Simulation summary

Compound  Symmetry  System  Functional  Remark  Isotropic ⁶³Cu hyperfine coupling a [MHz]
wurtzite ZnO  -  Cu–vacancy defect pair (Cu_Zn–V_O), charge 0, spin 1/2, about Cs symmetry, nucleus: Cu with 3 O at 1.91 to 1.95 Å, part of the defect and with the most spin  PBEsol on HSE06 geometries  transition-metal guests' couplings missed their lab check; this charge is never the stable one; not a gapped ground state in this method; much of the isotropic part may be the PAW potential's error; the orbital term is left out, and may be large  -134
alpha-Al2O3  -  Ca–Cu defect pair (Ca_Al–Cu_i), charge +1, spin 1/2, about C1 symmetry, nucleus: Cu with 6 O at 1.86 to 2.03 Å and 2 Al at 2.23 to 2.27 Å, part of the defect and with the most spin  r²SCAN on HSE06 geometries  transition-metal guests' couplings missed their lab check; much of the isotropic part may be the PAW potential's error; the orbital term is left out, and may be large  -170
diamond-cubic Ge  Fd-3m, No. 227  substitutional Cu, at the measured lattice, charge -2, spin 1/2, about Cs symmetry, nucleus: Cu with 4 Ge at 2.30 to 2.35 Å, part of the defect, 2.35 Å from the atom with the most spin  PBEsol on HSE06 geometries  transition-metal guests' couplings missed their lab check; probably depends on the cell's size; sensitive to the k-mesh; much of the isotropic part may be the PAW potential's error; rough, as it's sensitive to the k-mesh; the orbital term is left out, and may be large  -5.84
monoclinic HfO2  -  Sc–Cu defect pair (Sc_Hf–Cu_i), charge +1, spin 1/2, about C1 symmetry, nucleus: Cu with 4 O at 1.90 to 1.93 Å, 1 Sc at 2.51 Å and 1 Hf at 2.59 Å, part of the defect and with the most spin  DD-PBE0 on HSE06 geometries  transition-metal guests' couplings missed their lab check; much of the isotropic part may be the PAW potential's error; the orbital term is left out, and may be large  -357